Simulation summary

crystal, case, method, remark, result
dissociation step *CH2C(C)CH2 → *CH2CC + *CH2 on the (10-11) facet of Ru, -, RPBE//rev-vdW-DF2, not checked against measurements, ΔE_rxn (species adsorbed separately) -0.01 eV
the reaction HN(CH3)2* → CH3NHCH2* + H* on Co(0001), -, r2SCAN+rVV10//rev-vdW-DF2, not checked against measurements, ΔE_rxn (species adsorbed separately) -0.04 eV
amorphous SiO2 with 4.1×10¹⁴ OH/cm², "reaction O-H* + Hf(MeCp)2Me2 → O-Hf(MeCp)2Me* + CH4 (Hf(MeCp)2Me2 = dimethylbis(methylcyclopentadienyl)hafnium), 1.45 nm² cell", HSE06-D3(BJ)//r2SCAN+rVV10, not checked against measurements; one patch of a glass that a learned potential made; the slab has a lower form, "reaction energy to the adsorbed products, relative to the separated reactants -2.82 eV; reaction energy to the fully separated products, referenced to the separated reactants -2.63 eV; ΔE_des (gaseous product) 0.19 eV"
the reaction Ni(acac)2* → Ni(CH3C(O)CC(CH3)O)(acac)* + H* on Al/Ni-terminated NiAl(110), acac: acetylacetonate, rev-vdW-DF2, this method puts whole depositions too far uphill, ΔE_rxn (species adsorbed separately) -0.90 eV
CH3CH* + O* → CH2CH* + OH* on Rh(111), -, rev-vdW-DF2, not checked against measurements, ΔE_rxn (species adsorbed separately) 0.21 eV
bare monoclinic HfO2(001), "etch step (*F)3(*O)2(*OH)HfF → the surface without it + HfF4(g) (HfF4 leaving; once the site has reacted with 4 HF), 1.06 nm² cell", RPBE//r2SCAN+rVV10, "not checked against measurements; the surface is metastable, as it has a lower form", E_rxn to the isolated products 1.00 eV; energy to desorb the gaseous product 1.21 eV
reaction W(cyclo[CCHCHCHCH])(Cp)* → W(Cp)* + cyclo[CCHCHCHCH]* on W(110), -, rev-vdW-DF2, this method puts whole depositions too far uphill, ΔE_rxn (species adsorbed separately) 0.56 eV
surface reaction MoO(NH3)(OH)(ads) → MoO2(NH3)(ads) + H(ads) on the Mo/N-terminated (001) plane of β-Mo2N, -, RPBE//rev-vdW-DF2, this method puts whole depositions too far uphill, ΔE_rxn (species adsorbed separately) -0.58 eV
CH2CH* + O* → C2H2* + OH* on Cu(111), -, r2SCAN+rVV10//rev-vdW-DF2, not checked against measurements, ΔE_rxn (species adsorbed separately) -0.66 eV
CHNH(ads) → CNH(ads) + H(ads) on Ni-terminated δ-Ni2Si(100) (axes b < a < c), -, optB88-vdW//rev-vdW-DF2, not checked against measurements, ΔE_rxn (species adsorbed separately) 0.40 eV
otherwise H-covered Si(001)-2×1, "reaction GeH2* → Ge* + H2(g) (elimination from an adsorbed fragment; the group's H leaves with one of its own H atoms) bridging the two atoms of one dimer (Si and Si), 2.36 nm² cell", r2SCAN+rVV10, not checked against measurements, reaction energy ΔEr to the isolated products 1.00 eV
reaction of adsorbed N2H4 with adsorbed F to give adsorbed NH2NH and adsorbed HF on Mo(110) pre-covered with 10.7 F atoms per nm², 1.12 nm² cell, optB88-vdW//rev-vdW-DF2, "not checked against measurements; the layer rearranges into a higher form than its reference, and a lower one may exist; an adsorbed state may be short-lived; the layer has a lower arrangement that the search missed", ΔE_rxn (species adsorbed separately) 0.55 eV